| formula | space group | system | method | remark | result | expt. |
|---|---|---|---|---|---|---|
| CoPt2 (110) surface | I4/mmm, tetragonal | 7.6 Å thin film | GGA-PBEsol | - | surface energy per unit area 2.52 J/m² | - |
| Pd5SnSe2 | I4/mmm | sheet, 1 layer | DFT-LDA | doubtful | electronic DOS in a window of about ±0.2 eV centered on the Fermi energy 0.482 states/eV per atom | - |
| ordered Ba0.5Sr0.5HfO3 | Pm, monoclinic | - | SCAN | doubtful: it includes the strain energy of another functional's geometry | formation energy from the elements -3.51 eV/atom | - |
| Hf6MnZn5 (001) surface | Immm, orthorhombic | 20.5 Å thin film | HISS | - | computed band gap 0.00 eV | - |
| Hf6MoAl | I4/mmm, tetragonal | - | GGA-PBEsol | - | K0 126 GPa | - |
| Mg2Eu (10-10) surface | P6_3/mmc, hexagonal | 10.8 Å thin film | r²SCAN | - | surface energy per unit area 0.66 J/m² | - |
| Sr2IrBiO6 | P-1, triclinic | - | MACE-MPA-0 (machine-learned potential) | not the ground state; doubtful | K0 117 GPa | - |
| V6Al2C | Immm, orthorhombic | - | r²SCAN | - | unit-cell edge length a 5.645 Å; cell length b 5.938 Å; length of lattice vector c 6.927 Å | - |
| SrZnSn2 (010) surface | P2_1/m, monoclinic | 11.3 Å thin film | WC | doubtful: the reference from which the result counts may be unsound | surface energy per unit area 0.70 J/m² | - |
| Hf3VS2Se6 | Cm, monoclinic | isolated sheet, number of layers: 1 | HISS | - | net magnetization 0.08 μB per atom | - |
| In2AlAs2Sb | Cm, monoclinic | S replacing As (next to 1 Al and 3 In), 1 out of 12 | TM | - | computed electronic gap between occupied and empty levels 0.000 eV | - |
| AuCu2Zn (110) surface | Pmm2, orthorhombic | 8.7 Å thin film | HSE12s | - | computed band gap 0.00 eV | - |
| kesterite-type Cu2ZnGeTe4 | - | Ga replacing Ge, 1 out of 5 | GGA-PBEsol | - | ΔE_sub -0.71 eV | - |
| CaLaAsSe | R3m | - | HSE | - | computed band gap 1.33 eV | - |
| Rh2Co | P-3m1 | (10-10) surface, 6.8 Å film | r²SCAN | - | E_vac − EF 4.67 eV | - |
| SrSn2Se3 (110) surface | Pmc2_1, orthorhombic | 11.3 Å thin film | GGA-PBEsol | - | E_vac − E_CBM 3.46 eV | - |
| TiBr2I | Ama2 | neutral Ti vacancy, 32-atom cell, from the pure elements | r2SCAN+D3(BJ) | doubtful: it includes the strain energy of another functional's geometry | formation enthalpy 2.37 eV | - |
| TiCu2 (10-10) surface | P6_3/mmc, hexagonal | 8.3 Å thin film | HSE | - | electronic DOS in a window of about ±0.2 eV centered on the Fermi energy 0.382 states/eV per atom; spin polarization ratio near the Fermi energy -3.06 %; highest spin magnetic moment among all atomic sites 1.551 Bohr magnetons | - |
| Au3Cu | I4/mmm, tetragonal | - | HSE12s | - | computed band gap 0.00 eV | Au3Cu (ordered L1_2, Pm-3m): band gap 0 eV (metallic, no gap) |
| Mg2Au4CuSn (10-10) surface | R-3m, rhombohedral | 5.3 Å thin film | r²SCAN | - | computed band gap 0.00 eV | - |
| Mn2Ag2AlS6 (010) surface | C2/m, monoclinic | 10.1 Å thin film | r²SCAN | - | ionisation energy 5.49 eV | - |
| K2LiCrF6 | Fm-3m, cubic | Na replacing K, 1 out of 8 | r²SCAN | - | total spin moment per cell 12 Bohr magnetons; highest spin magnetic moment among all atomic sites 2.835 Bohr magnetons | - |
| La5Ag4 (010) surface | C2/m, monoclinic | 6.0 Å thin film | HSE03 | - | computed band gap 0.00 eV | - |
| Zr3N2 | Immm | neutral Zr vacancy (site 1 of 2), 35-atom cell | HSE | - | electronic DOS in a window of about ±0.4 eV centered on the Fermi energy 0.343 states/eV per atom | - |
| CaLa2Pt2 (101) surface | P4/mbm, tetragonal | 14.4 Å thin film | HSE | - | electronic DOS in a window of about ±0.2 eV centered on the Fermi energy 0.696 states/eV per atom | - |
| BiGaTeO6 (11-20) surface | P312, trigonal | 5.2 Å thin film | HSE | - | E_vac − E_CBM 4.32 eV | - |
| ordered W0.625Mo0.375 (110) surface | P4/mmm, tetragonal | 6.7 Å thin film | r²SCAN | - | average nearest-neighbor distance 2.672 Å; film thickness (nucleus to nucleus) 4.372 Å; shortest interatomic distance 2.654 Å | - |
| Sn3PtS3Se5 | P3m1 | Bi substituting for Pt, 1 in 4 | DD-PBE0 | doubtful | computed largest energy gap near the Fermi level 0.372 eV; total spin moment per cell 0.500 Bohr magnetons; highest spin magnetic moment among all atomic sites 0.056 Bohr magnetons | - |
| CrIr3Ru2 | Amm2, orthorhombic | - | r²SCAN | - | volume per atom 13.6 Å3/atom | - |
| Al6PAs3Sb2 | Pm, monoclinic | - | HSE | - | computed largest energy gap near the Fermi level 1.442 eV; computed electronic gap between occupied and empty levels 1.442 eV | - |
| La2FeSnO6 | R-3, rhombohedral | neutral Sn vacancy, 40-site supercell | HSE | not the ground state | computed largest energy gap near the Fermi level 2.885 eV; computed electronic gap between occupied and empty levels 2.885 eV; total spin moment per cell 20 Bohr magnetons; highest spin magnetic moment among all atomic sites 4.218 Bohr magnetons | - |
| SrUO4 | R-3m | (11-20) surface, 7.8 Å film | HSE | - | computed minimum direct band gap 3.591 eV | - |